- Bi<sub>2</sub>Ag<sub>2</sub>SeSF<sub>4</sub> (No. 38): r2SCAN electron effective mass 0.58 m_e
- RbCs<sub>2</sub>PF<sub>6</sub> (No. 225): PBEsol (remark: doubtful) electron effective mass 1.12 m_e
- Zn<sub>2</sub>CaK<sub>2</sub>Te<sub>4</sub> (No. 12): PBEsol electron effective mass 0.35 m_e
- ordered AlP<sub>0.25</sub>As<sub>0.75</sub> (No. 25): r2SCAN electron effective mass 0.31 m_e
- Zn<sub>4</sub>BeSe<sub>3</sub>Te<sub>2</sub> (No. 44): PBEsol electron effective mass 0.12 m_e
- RbGaBr3 (C2/m): PBEsol electron effective mass 0.67 m_e
- Rb2MgCdAs2 (P-4m2): PBEsol+D3(BJ) electron effective mass 0.10 m_e
- LuLi<sub>3</sub>As<sub>2</sub> (No. 164): r2SCAN electron effective mass 0.33 m_e
- indium arsenate (InAsO<sub>4</sub>) (No. 141): LDA electron effective mass 0.23 m_e
- AlB2N2P (I-4m2): HLE16 electron effective mass 0.48 m_e
- Al<sub>3</sub>P<sub>2</sub>As (No. 156): rSCAN electron effective mass 0.32 m_e
- YLaO<sub>2</sub>BrI (No. 44): r2SCAN+D3(BJ)-ATM electron effective mass 0.99 m_e
- Cu<sub>3</sub>KS<sub>2</sub> (No. 164): HLE16 electron effective mass 0.89 m_e
- NaLiIn2Se4 (I-4): r2SCAN electron effective mass 0.25 m_e
- PbCaAgNaCl<sub>6</sub> (No. 146): LDA electron effective mass 1.40 m_e
- GaAgGeSe<sub>4</sub> (No. 82): PBEsol electron effective mass 0.13 m_e
- HfPb2GeO8 (Cmm2): r2SCAN electron effective mass 0.22 m_e
- ordered Mg<sub>0.4</sub>Zn<sub>0.6</sub>S<sub>0.8</sub>Te<sub>0.2</sub> (No. 160): r2SCAN+D4 electron effective mass 0.21 m_e
- CaRb<sub>2</sub>Cl<sub>4</sub> (No. 139): rSCAN electron effective mass 0.45 m_e
- lithium tetraselenophosphate (Li<sub>3</sub>PSe<sub>4</sub>) (No. 215): revTPSS electron effective mass 0.76 m_e
- SnPbAg<sub>2</sub>Cl<sub>6</sub> (No. 146): r2SCAN+SOC (remark: doubtful) electron effective mass 1.99 m_e
- TiAg<sub>2</sub>Cl<sub>6</sub> (No. 148): AM05 (remark: doubtful) electron effective mass 1.74 m_e
- Sn<sub>3</sub>Al<sub>3</sub>Sr<sub>2</sub>BaH<sub>3</sub> (No. 146): PBEsol electron effective mass 0.32 m_e
- HfLu<sub>2</sub>MgO<sub>6</sub> (No. 146): r2SCAN electron effective mass 0.47 m_e
- B4PAs2Sb (Pmm2): LDA electron effective mass 0.32 m_e
- AgGaGeO4 (I-4): r2SCAN electron effective mass 0.33 m_e
- Rb3Ag2AuCl6 (C2/m): PBEsol electron effective mass 0.64 m_e
- Cs5RbCl2Br4 (C2/m): vdW-DF2 electron effective mass 0.38 m_e
- SnSc2Te4 (R-3m): MGGAC electron effective mass 1.04 m_e
- AlCsSe<sub>2</sub> (No. 40): r2SCAN+D3(BJ)-ATM electron effective mass 0.33 m_e
- YCuSrS<sub>3</sub> (No. 63): r2SCAN electron effective mass 0.65 m_e
- sodium azide (NaN<sub>3</sub>) (No. 140): HSE06 electron effective mass 0.90 m_e